Calculated properties

Crystal & System & Functional & Remark & Core-level Mo 3d5/2 binding energy (from the Fermi level, calibrated to one measured line) [eV] & Core-level Mo 3d5/2 binding-energy shift (relative to the substrate's own line) [eV] \\
\hline
bare Mo(110) & surface Mo atom (bonded to 10 Mo, and to Cl of the adsorbate; 0.1 Å above the adsorbate-free surface's top heavy atom; one of 2 alike) beside intact adsorbed SiMeCl3, coverage 0.89 per nm² & PBEsol ΔSCF on r2SCAN+rVV10 geometries & its lab check passed, but had no case like this; at best metastable, as a reacted form is lower & 227.73 & -0.16 \\